Computed values

| Formula | Space group | System | Functional | Mean density of states in a window of roughly ±0.2 eV centred on E_F [states/eV per atom] | Elastic strain energy [meV atom⁻¹] | Stress in shear [GPa] |
|---|---|---|---|---|---|---|
| IrGe | Pnma | +1.8% shear strain between [100] and [001] | r²SCAN | 0.509 | 1.448 | 1.542 |